DFT results

## Heusler MnFe2Si
HISS results
remark: doubtful: the run may have ended in a false, metastable or unconverged electronic or spin state
DOS within ~0.4 eV of EF: 0.561 states/eV per atom
spin polarisation in the vicinity of the Fermi level: -53.97 %
largest on-site spin moment: 3.142 Bohr magnetons

## TaIrCo4 [#216], neutral V(Ir) defect, 24-atom supercell
DFT-HSE06 results
remark: doubtful: the run may have ended in a false, metastable or unconverged electronic or spin state
DOS within ~0.4 eV of EF: 0.384 states/eV per atom
spin polarisation in the vicinity of the Fermi level: -20.09 %
total magnetization of the cell: 28.64 Bohr magnetons

## Ti2SnS4Te2 [#8]
HSE06+D3(BJ) results
DOS within ~0.4 eV of EF: 0.184 states/eV per atom
energy of mixing ΔE_mix (reference states: Ti3S4Te2 and Sn3S4Te2, both in space group C2/m): 52.55 meV atom⁻¹

## Zr3Ti3CoSe2 [P-62m]
DFT (LDA) results
DOS within ~0.4 eV of EF: 0.826 states/eV per atom

## Zn2GaMg [#2]
HISS results
DOS within ~0.4 eV of EF: 0.277 states/eV per atom

## AgSbTe2 [#164]
DFT-r2SCAN results
DOS within ~0.4 eV of EF: 0.480 states/eV per atom

## HfB12 [#225], Ga(B) defect, 2.08% Ga-doped
DFT-HSE06 results
DOS within ~0.4 eV of EF: 0.100 states/eV per atom

## Ti3Cu2Pb3 [#189]
DFT-PBEsol results
DOS within ~0.4 eV of EF: 0.820 states/eV per atom